r²SCAN run on amorphous 3:1:1 indium-gallium-zinc oxide, Zn atom (bonded to 4 O; to 5 O without the defect; 2.99 Å from the defect) at an O vacancy holding one H (charge -1; as H on metal; the missing O was bonded to 2 In and 2 Zn; nearest metals Zn at 1.9 Å, In at 2.2 Å, In at 2.3 Å, Zn at 2.3 Å and Zn at 3.0 Å) (remark: such values missed their lab check; a learned potential made the glass; it may ionize in a larger cell; metals trap two of the electrons, and in HSE06 such forms are almost never as stable as charge +1) finished: quadrupole coupling C_Q of ⁶⁷Zn = -17.3 MHz, field-gradient asymmetry η = 0.83
PBEsol ΔSCF on r²SCAN+rVV10 geometries run on hydroxylated anatase TiO₂(001) slab with 4.7 terminally bound OH per nm² of surface, C atom (in CHO2; bonded to H and 2 O) of the adsorbed product of the step OH* + HCOOH → O2CH* + H2O, surface coverage 0.78 nm⁻² (remark: not checked against measurements; the real surface's full reconstruction is left out; the product may have lower forms; less sure, as electrons probably drifted into a level that the hole pulls down) finished: core-level C 1s binding-energy shift (relative to C bonded to H and 2 O in gaseous HCOOH) = -1.20 eV
r²SCAN run on IrSi (iridium monosilicide) (Pnma), Mo interstitial finished: Bader charge of Mo = 0.36 e, magnetic moment of Mo = 0 μB, relaxation volume = 23.1 Å³, shortest Mo-Si distance = 2.32 Å, shortest Mo-Ir distance = 2.48 Å
ωB97M-V/SMD//B3LYP-D4 run on third transition state in the aqueous cleavage of the Si-B bond of Si(OH)3-BH3⁻ (a cluster model of boron-doped silicon) by F⁻, 3 further explicit waters, etchant at 1 mol/L, dissociative path; at this point: Si-F forms (remark: continuum solvation is poor at so high a charge) finished: Si-B Wiberg bond order (bond to the leaving group) = 0.13, intrinsic atomic orbital charge on the central Si = 1.82 e, intrinsic atomic orbital charge on the leaving B = -0.34 e, Si-F Wiberg bond order (forming bond) = 0.16